Formula & Space group & System & Functional & Remark & Result \\
\hline
Bi$_{2}$Ag$_{2}$Sr & P4/nmm, tetragonal & - & MACE-MPA-0 (machine-learned potential) & - & energy of formation -0.36 eV per atom \\
GaCuLaCa & F-43m, cubic & (110) facet, 12.8 Å thick film & HSE12s & - & density of states within about 0.2 eV of the Fermi level 0.596 states/eV per atom \\
Al$_{2}$AgCo & Cmme, orthorhombic & - & PBEsol & - & density of states within about 0.4 eV of the Fermi level 0.188 states/eV per atom; highest zone-centre vibration of the computed cell 436.0 cm⁻¹ \\
AuPt$_{2}$Fe & - & (11-20)-cut slab, ≈8-Å-thick layer & HSE06 & - & density of states within about 0.2 eV of the Fermi level 0.274 states/eV per atom; spin polarisation near the Fermi level -30.83 %; largest spin moment on one atom 3.452 μB \\
MoRu2Ni & P4/mmm & neutral Mo-on-Ni antisite, 32-atom cell & HSE06 & - & density of states within about 0.4 eV of the Fermi level 0.508 states/eV per atom \\
HfCaLi$_{2}$F$_{8}$ & I-4, tetragonal & lithium-site lead (PbLi) (site 2 of 2), 1 in every 4 substituted & LDA & - & calculated widest gap near the Fermi level 4.808 eV; calculated gap between filled and empty levels 0.191 eV \\
antifluorite potassium hexabromoiridate(IV) & - & - & LDA & doubtful: it includes the strain energy of another functional's geometry & energy of formation -1.28 eV per atom \\
LaLuRh5B4 & Fmm2 & - & LAK & doubtful: it includes the strain energy of another functional's geometry & energy of formation -0.67 eV per atom \\
ZrSnCl$_{6}$ & R-3, rhombohedral & tin-site germanium (GeSn), 1 in every 4 substituted & HSE06 & - & mean distance from the doped site to its 6 nearest neighbours 2.899 Å \\
Y2ZrN3 & I4/mmm & neutral Zr vacancy, 30-atom cell, from the pure elements & SevenNet-l3i5 (machine-learned potential) & - & defect formation energy 2.66 eV \\
FeNaP & P4/nmm, tetragonal & - & r2SCAN & - & volume 15.8 Å³ per atom \\
Ga$_{2}$MnS$_{3}$Te & P1, triclinic & neutral antisite gallium on the tellurium sublattice (GaTe), 35-atom cell, chemical potentials of the pure elements & HSE06 & doubtful: it includes the strain energy of another functional's geometry & defect formation energy 2.22 eV \\